First-principles data

According to HSE06, Sr2Ca2P2S (I4/mmm) (remark: without LO-TO splitting) has a highest phonon wavenumber at q = 0 (without LO–TO splitting) of 464 cm⁻¹.